Simulation summary

Task: estimate the r2SCAN+rVV10 result for rhombohedral InGaZnO4(11-20) covered by tetragonal SrHCl(101).
Answer: work of separation 1.07 J/m², shortest distance across 1.69 Å and interface dipole -0.190 eV

Task: estimate the r2SCAN+rVV10 with HSE06 band edges result for the rock-salt LiI(100)/zinc-blende ZnTe(100) interface.
Answer: valence offset (film less substrate) -1.67 eV and conduction offset (film less substrate) 1.26 eV

Task: estimate the r2SCAN+rVV10 result for cubic MgS(100) covered by bcc W(110) (remark: this method failed a lab check: work of separation).
Answer: work of separation 1.30 J/m²

Q: What does r2SCAN+rVV10 with HSE06 band edges give for I4/mmm Pt2Si(101) on Fm-3m ZrO2(110) (remark: this method failed a lab check: a barrier's change between two metals on one substrate)?
A: The electron barrier is 2.21 eV and the hole barrier is 2.79 eV.

Q: What does r2SCAN+rVV10 give for cubic CdTe(110) covered by cubic CeO2(110)?
A: The work of separation is 0.438 J/m², the shortest distance across is 2.23 Å and the interface dipole is -1.54 eV.

Task: estimate the G0W0 from r2SCAN, before the exciton result for InGaTeO6 (P4_2nm).
Answer: theoretical band gap by G0W0, before the exciton 3.27 eV

Q: What does r2SCAN+rVV10 give for trigonal SrMg2Sb2(0001) covered by trigonal MgO2H2(0001)?
A: The work of separation is 0.565 J/m², the shortest distance across is 2.15 Å and the interface dipole is -3.03 eV.

Task: estimate the r2SCAN+rVV10 result for P63/mmc TaS2(0001) on P63mc MoN(11-20).
Answer: work of separation 1.75 J/m², shortest distance across 2.40 Å and contact potential 1.98 eV

Task: estimate the r2SCAN+rVV10 result for Pd(001) on NbN(001).
Answer: work of separation 2.94 J/m², work of adhesion (at most twice the metal's surface energy) 2.94 J/m², contact angle 66.3 degrees and spacing 1.99 Å

Task: estimate the r2SCAN+rVV10 result for cubic AlP(110) covered by β′-NbRu(101).
Answer: shortest distance across 2.43 Å and interface dipole 0.174 eV

Task: estimate the r2SCAN result for AlV3O9 (C2/c).
Answer: work of adhesion to Au(111) by r2SCAN 0.29 J/m², energy of the interface with Au(111) by r2SCAN 1.17 J/m² and wetting ratio with Au(111) by r2SCAN 0.17

Q: What does r2SCAN+rVV10 with HSE06 band edges give for the cubic Mg2Ge(110)/cubic antiperovskite Ca3PN(110) interface?
A: The valence offset (film less substrate) is -0.380 eV and the conduction offset (film less substrate) is -1.58 eV.